Q: What does r2SCAN+U give for Mg2MnSbO6 (P1)?
A: The magnetic moment is 0.0 μB per atom.

Task: estimate the derived from displacements and Berry phases for the dielectric response (r2SCAN+rVV10) result for Ba2CuO3 (Immm).
Answer: lowest polar vibration 142 cm⁻¹

Task: estimate the DFT-HSE06 result for trigonal CaBe2P2 (P-3m1).
Answer: lattice thermal conductivity along a at 300 K by the Boltzmann equation in HSE06 27.84 W/(m K), lattice thermal conductivity along b at 300 K by the Boltzmann equation in HSE06 27.84 W/(m K), lattice thermal conductivity along c at 300 K by the Boltzmann equation in HSE06 17.15 W/(m K), free path beyond which half of the heat is carried at 300 K by the Boltzmann equation in HSE06 31.4 nm, mean lattice thermal conductivity with one isotope of each element at 300 K by the Boltzmann equation in HSE06 25.08 W/(m K) and share of the heat-carrying phonons' scattering that is by four-phonon collisions at 300 K by the Boltzmann equation in HSE06 6.4 %

Q: What does DFT-r2SCAN give for tetragonal Pd2InSn2 (P4/mbm)?
A: The volume is 20 Å³ per atom.

Q: What does r2SCAN+rVV10 give for orthorhombic ZnSiAsP (I212121)?
A: The magnetic moment is 0.0 μB per atom.

Task: estimate the Eliashberg theory (on r2SCAN's linear response, with PBEsol's spin-orbit correction) result for NbPd6Tl (P4/mmm).
Answer: Sommerfeld coefficient γ in r2SCAN, with any correction for spin-orbit coupling 3.08 mJ/(mol K²), superconducting temperature by anisotropic Eliashberg theory in r2SCAN, with any correction for spin-orbit coupling 0.0 K, electron-phonon coupling λ 0.10, superconducting temperature by isotropic Eliashberg theory 0.0 K, product of λ and the phonons' mean square energy in r2SCAN, with any correction for spin-orbit coupling 23 meV² and logarithmic mean energy of the phonons that couple in r2SCAN, with any correction for spin-orbit coupling 13.3 meV

Q: What does r2SCAN, intrinsic part, bands filled at 300 K give for cubic HfNb2Mo (Fm-3m)?
A: The spin Hall conductivity in r2SCAN is -95 ħ/e S/cm and the spin Hall conductivity in r2SCAN with the spin along its own flow is 0 ħ/e S/cm.

Task: estimate the DFT-HSE06 result for tetragonal Cu2MgGeSe4 (I-42m).
Answer: calculated least direct gap 1.22 eV

Q: What does DFT-r2SCAN give for monoclinic Ba4PbBi3O12 (C2/m)?
A: The root-mean-square Fermi velocity is 6.12 10⁵ m/s, the plasma frequency along a is 1.95 eV, the plasma frequency along b is 2.21 eV and the plasma frequency along c is 2.70 eV.

Q: What does DFT-r2SCAN give for a hexagonal Hf5BSb3(10-10) slab (P63/mcm)?
A: The work function is 4.1 eV.

Task: estimate the DFT-PBEsol result for Sc4Ti3O12 (P-1) (temperature: 300, grain: 20).
Answer: lattice thermal conductivity along c at 300 K by the Boltzmann equation in PBEsol 3.11 W/(m K)

Q: What does DFT-r2SCAN give for orthorhombic RuAs4 (C2221)?
A: The magnetic moment is 0.0 μB per atom.

Task: estimate the anisotropic Eliashberg theory in r2SCAN result for cubic NiSi2 (Fm-3m).
Answer: superconducting temperature by anisotropic Eliashberg theory in r2SCAN, with any correction for spin-orbit coupling 0.0 K

Q: What does r2SCAN+rVV10 give for tetragonal ordered MgTe0.25Se0.5S0.25 (P-4m2)?
A: The lattice thermal conductivity in its best direction at 300 K by the Boltzmann equation in r2SCAN is 11.39 W/(m K).

Q: What does Boltzmann equation in r2SCAN, with Hg's mass set to 112.4 give for monoclinic Cu2HgIn2S5 (Cm) (temperature: 300, mass of: Hg, mass: 112.4) (remark: without scattering by electrons)?
A: The mean lattice thermal conductivity at 300 K by the Boltzmann equation in r2SCAN, with one element's mass changed is 2.05 W/(m K), the lattice thermal conductivity in its best direction at 300 K by the Boltzmann equation in r2SCAN, with one element's mass changed is 2.62 W/(m K), the lattice thermal conductivity in its worst direction at 300 K by the Boltzmann equation in r2SCAN, with one element's mass changed is 1.70 W/(m K), the ratio of the best direction's lattice thermal conductivity to the worst's at 300 K by the Boltzmann equation in r2SCAN, with one element's mass changed is 1.54, the mean lattice thermal conductivity with one isotope of each element at 300 K by the Boltzmann equation in r2SCAN, with one element's mass changed is 2.05 W/(m K) and the lattice thermal conductivity along a at 300 K by the Boltzmann equation in r2SCAN, with one element's mass changed is 1.75 W/(m K).

Task: estimate the r2SCAN+rVV10 result for trigonal ordered ZnSe0.5S0.5 (P3m1).
Answer: magnetic moment 0.0 μB per atom

Q: What does the Boltzmann equation for a metal (on r2SCAN's electron-phonon coupling, with PBEsol's spin-orbit correction) give for hexagonal HfSn2 (P6222)?
A: The mean free path of electrons at 300 K in r2SCAN, with any correction for spin-orbit coupling is 8.6 nm, the phonon-limited resistivity at 300 K in r2SCAN, with any correction for spin-orbit coupling is 20.82 μΩ cm, the resistivity at 300 K of a square wire 8 nm wide in r2SCAN, with any correction for spin-orbit coupling is 36.7 μΩ cm, the Drude lifetime of the electrons at 300 K in r2SCAN, with any correction for spin-orbit coupling is 11.1 fs, the ratio of the highest to the lowest resistivity by direction in r2SCAN, with any correction for spin-orbit coupling is 1.13 and the phonon-limited resistivity at 300 K along the best direction in r2SCAN, with any correction for spin-orbit coupling is 20.00 μΩ cm.

Task: estimate the DFT-r2SCAN result for a tetragonal Pt5ZnP(112) slab (P4/mmm).
Answer: work function 5.3 eV

Task: estimate the r2SCAN+rVV10 result for a monoclinic Cu2ZrTe3(60-1) slab (C2/m).
Answer: surface energy 0.4 J/m²

Q: What does DFT-PBEsol give for a monoclinic Y4Ga2O(010) slab (P21/m)?
A: The work function is 2.5 eV.

Q: What does DFT-r2SCAN give for rhombohedral YSc(BO3)2 (R-3)?
A: The lattice thermal conductivity in its best direction at 300 K by the Boltzmann equation in r2SCAN is 9.33 W/(m K).

Q: What does HSE06+D3 give for tetragonal AgCuCdGeSe4 (I-4)?
A: The calculated band gap is 0.9 eV.

Task: estimate the DFT-r2SCAN result for K3Ca2Cl7 (Cmc21).
Answer: volume 30 Å³ per atom

Q: What does DFT-r2SCAN give for a monoclinic Sc3CuGe3(10-1) slab (C2/m)?
A: The work function is 3.5 eV.

Task: estimate the Eliashberg theory (on r2SCAN's linear response, with PBEsol's spin-orbit correction) result for hexagonal Sc3IrAl3Si2 (P-62m).
Answer: Sommerfeld coefficient γ in r2SCAN, with any correction for spin-orbit coupling 7.48 mJ/(mol K²), superconducting temperature by anisotropic Eliashberg theory in r2SCAN, with any correction for spin-orbit coupling 0.0 K, electron-phonon coupling λ in r2SCAN, with any correction for spin-orbit coupling 0.28, superconducting temperature by isotropic Eliashberg theory in r2SCAN, with any correction for spin-orbit coupling 0.0 K, product of λ and the phonons' mean square energy 198 meV² and logarithmic mean energy of the phonons that couple in r2SCAN, with any correction for spin-orbit coupling 22.3 meV

Task: estimate the DFT-HSE06 result for BeAl2SiN4 (I-42m).
Answer: lattice thermal conductivity in its best direction at 300 K by the Boltzmann equation in HSE06 126.62 W/(m K)

Q: What does DFT-r2SCAN give for tetragonal KAu3In4 (P4/mmm)?
A: The bulk modulus is 54 GPa.

Task: estimate the isotropic Eliashberg theory in r2SCAN result for tetragonal Sc4RuAl3 (P4/mmm).
Answer: superconducting temperature by isotropic Eliashberg theory 0.0 K

Q: What does HSE06+D3 give for trigonal La4Pt2I3 (P-3m1)?
A: The volume is 32 Å³ per atom.

Task: estimate the DFT-r2SCAN result for hexagonal MoN2 (P-6m2).
Answer: formation energy -0.4 eV per atom

Task: estimate the r2SCAN+rVV10 result for orthorhombic Pr3Sb2Te (Immm).
Answer: shear modulus 36 GPa and Young's modulus 91 GPa

Q: What does DFT-HSE06 give for monoclinic Gd2W3O12?
A: The calculated band gap is 5.2 eV.